Simulation summary

We ran HSE06 on a (110) slab of Hf3GaN (space group Cmcm, no. 63) (9.5-Å-thick slab) and found that its electron work function is 3.50 eV.
When a (101) slab of TlSe-type KInS2 (12.6-Å-thick slab) is calculated with PBEsol, the EA is 2.51 eV.